Simulation summary

Compound, Space group, System, Method, Defect formation enthalpy ΔH_f [eV]
triclinic Li2NiW2O8, "P-1, #2", "neutral O vacancy defect, O-rich", r2SCAN+U, 5.35